DFT results

With r2SCAN meta-GGA, we obtain for Ca2Pt4Al3 (space group Cmce) a bare Drude plasma energy of 3.73 eV, an unscreened plasma energy (minimum over polarisation directions) of 3.58 eV, a lowest plasmon energy ħω_pl of 13.59 eV, a −Re(ε)/Im(ε) at a wavelength of 633 nm of 0.56, a percentage of solar radiation absorbed by an opaque slab of 36 % and a visible light transmission (VLT) through a 10 nm film of 33 %.
Calculations on C₅H₁₁F₃N₂ (space group #2) with r2SCAN+rVV10 yield a n(F 2p) per atom summed over filled states of 5.7 and a F 2p-band center vs. VBM (occupied states) of -2.85 eV.
With r2SCAN meta-GGA, we obtain for Al₃NiSc₂ (space group #194) a n(Sc 3d) per atom summed over filled states of 1.9, a Sc 3d-band center vs. EF (occupied states) of -1.69 eV, a n(Ni 3d) per atom summed over filled states of 8.9, a Ni 3d-band center vs. EF (occupied states) of -2.16 eV, a n(Al 3p) per atom summed over filled states of 2.5 and an Al 3p-band center vs. EF (occupied states) of -3.24 eV.
Calculations on CuSbTe (space group #62) with r2SCAN+rVV10 yield a n(Te 5s) per atom summed over filled states of 1.8, a Te 5s-band center vs. EF (occupied states) of -12.18 eV, a n(Te 5p) per atom summed over filled states of 4.5 and a Te 5p-band center vs. EF (occupied states) of -3.75 eV.
Calculations on C₂₄H₃₂CdN₄O₁₄S₂ (space group #2) with r2SCAN+rVV10 yield an effective mass of electrons at an angle of 19° to [1−10] of 9.4 m₀ and an effective mass of electrons at an angle of 6° to [110] of 28 m₀.
With r2SCAN meta-GGA, we obtain for LaMg₉Rh₂ (space group #141) an avg. Im ε_inter for λ from 800 to 2500 nm of 48.
Calculations on Br₈Co₂In (space group #12) with r2SCAN+U+rVV10 yield a magnitude of CQ(In) of 145 MHz and a highest pure quadrupole resonance frequency of indium of 24.1 MHz.
Calculations on Ga₄Pd₈Sr (space group #139) with r2SCAN meta-GGA yield a shortest Pd–Ga distance of 2.59 Å and a shortest Sr–Pd distance of 3.03 Å.
With r2SCAN+rVV10 shifted to the HSE06 gap, we obtain for AgK₃Se₆Zr₂ (space group #12) a calculated absorption onset relative to the band gap of 0.15 eV, a photon energy hν at the 10 per micron onset of direct absorption of 2.20 eV, a direct absorption coefficient at 589 nm of 0.57 per μm and an ideal PCE at 0.5 μm absorber thickness (direct transitions only) of 19.1 %.
Calculations on C₁₇H₁₃F₄NOS (space group #2) with r2SCAN+rVV10 yield an electron DOS effective mass of 7.0 m₀, an effective density of states at the conduction band edge at 300 K of 4.7e+20 cm^-3, an energy difference between the first and second conduction bands of 0.01 eV, an effective mass (holes) of 6.0 m₀, a mh* (DOS) of 6.6 m₀ and a Nv at 300 K of 4.2e+20 cm^-3.
With r2SCAN meta-GGA, we obtain for Ag₇Ba₂In₁₂ (space group #174) an orbital-resolved DOS at EF for Ba 5d (eV⁻¹ per Ba atom) of 0.44, an orbital-resolved DOS at EF for Ag 4d (eV⁻¹ per Ag atom) of 0.056, an orbital-resolved DOS at EF for In 5s (eV⁻¹ per In atom) of 0.11 and an orbital-resolved DOS at EF for In 5p (eV⁻¹ per In atom) of 0.36.
Calculations on KCdVCl6 (space group Cc) with r2SCAN+U+rVV10 yield an average on-site plus induced spin moment μs per V of 2 Bohr magnetons.
With r2SCAN+rVV10, we obtain for NH4NaPO3F·H2O (space group Pc) an EFG Vzz (N) of 0.44 ×10²¹ V/m², an EFG asymmetry parameter η at the N site of 0.70, a magnitude of CQ(N) of 0.218 MHz, a highest pure quadrupole resonance frequency of nitrogen of 0.202 MHz, an EFG Vzz (F) of 16.1 ×10²¹ V/m² and an EFG asymmetry parameter η at the F site of 0.06.
With r2SCAN+rVV10, we obtain for KTl2BSe3 (space group P21/m) a ⟨q_Bader⟩(K) of 0.83 e, a ⟨q_Bader⟩(Tl) of 0.51 e, a ⟨q_Bader⟩(B) of 0.93 e and a ⟨q_Bader⟩(Se) of -0.92 e.
With r2SCAN meta-GGA, we obtain for GeLa₂Rh (space group #11) a C46 of 3.1 GPa.
With r2SCAN meta-GGA, we obtain for PtZnZr (space group #62) a n(Zr 4d) per atom summed over filled states of 3.2, a Zr 4d-band center vs. EF (occupied states) of -2.63 eV, a n(Pt 5d) per atom summed over filled states of 9.0, a Pt 5d-band center vs. EF (occupied states) of -4.09 eV, a n(Zn 3d) per atom summed over filled states of 9.9 and a Zn 3d-band center vs. EF (occupied states) of -7.45 eV.
Calculations on Cu₂O₂S₂Sr₂Zn (space group #139) with r2SCAN meta-GGA yield an EFG Vzz (Sr) of -0.018 ×10²¹ V/m², an EFG asymmetry parameter η at the Sr site of 0.00, a magnitude of CQ(Sr) of 0.129 MHz, a highest pure quadrupole resonance frequency of strontium of 0.022 MHz, an EFG Vzz (Cu) of 0.64 ×10²¹ V/m² and an EFG asymmetry parameter η at the Cu site of 0.00.
Calculations on La6TcO12 (space group R-3) with r2SCAN meta-GGA yield an electron DOS effective mass of 9.5 m₀, an effective density of states at the conduction band edge at 300 K of 7.3e+20 cm^-3, an E(next same-spin CB) − E(lowest CB) of 0.00 eV, a spin splitting between the conduction band edges of 0.39 eV, an effective mass (holes) of 9.3 m₀ and a mh* (DOS) of 4.7 m₀.
With r2SCAN+rVV10, we obtain for KLa₄Te₅ (space group #71) a 450 nm reflectance of 20 %, a 550 nm reflectance of 14 %, a 633 nm reflectance of 17 % and a 650 nm reflectance of 18 %.
Calculations on Y8SbP3Te4 (space group R-3m) with r2SCAN+rVV10 yield a bulk modulus K of 74 GPa.
With r2SCAN+U shifted to the HSE06 gap, we obtain for BaF₅V (space group #19) a photon energy hν at the 1 per micron onset of direct absorption of 4.96 eV, a calculated absorption onset relative to the band gap of 1.30 eV, a photon energy hν at the 10 per micron onset of direct absorption of 7.40 eV, a direct absorption coefficient at 589 nm of 0.00 per μm and an ideal PCE at 0.5 μm absorber thickness (direct transitions only) of 0.0 %.
With r2SCAN meta-GGA, we obtain for Au₂Cu₄Pt (space group #139) a 450 nm reflectance of 59 %, a 550 nm reflectance of 59 %, a 633 nm reflectance of 64 % and a 650 nm reflectance of 65 %.
Calculations on CaF₄Sr (space group #123) with r2SCAN meta-GGA yield a distance to the convex hull of 16 meV/atom, a cohesive energy of 5.46 eV/atom and a density of 3.81 g/cc.
Calculations on SiV₇ (space group #139) with r2SCAN meta-GGA yield a ⟨q_Bader⟩(V) of 0.20 e and a ⟨q_Bader⟩(Si) of -1.40 e.